Formula  Symmetry  Case  Theory  Remark  Result
gaseous Ru(CO)4(NCMe)  -  name: (acetonitrile)tetracarbonylruthenium  ωB97M-V//ωB97X-D3(BJ)  -  Ru 4d share of the orbital emptied by vertical ionization 51 %; C 2p share of the orbital emptied by vertical ionization 21 %; O 2p share of the orbital emptied by vertical ionization 14 %; C 2s share of the orbital emptied by vertical ionization 10 %; share of the orbital emptied by vertical ionization that lies outside the free atoms' occupied shells 4 %; root-mean-square radius of the orbital emptied by vertical ionization 1.8 Å
bare α-quartz SiO2(0001), closed by siloxane bridges  -  band of the rock of CH3 bonded to C (mixed with the rock of CH2 bonded to C and N; the 4th highest in wavenumber of 4 such; 2 modes per cell) at the reacting site after the step Hf(NEtMe)4 → Hf(NEtMe)3* + NEtMe*, cell area 1.4 nm²  r²SCAN+rVV10  such values missed their lab check in r2SCAN+rVV10; the product may have lower forms  harmonic wavenumber (intensity-weighted mean) 795 cm-1; harmonic wavenumber with D in place of H 588 cm-1
reaction Al(acac)* → Al* + acac* on Al/Rh-terminated RhAl(110)  -  acac: acetylacetonate  RPBE//rev-vdW-DF2  this method puts whole depositions too far uphill  reaction energy (each species adsorbed separately) 2.48 eV
zinc-blende AlAs  F-43m  interstitial Pd  HSE06  a lower state may be missing; less sure for a partly filled d or f shell; this method missed its lab check  transition level above valence band (+1/0) 0.24 eV; transition level below conduction band (+1/0) 1.85 eV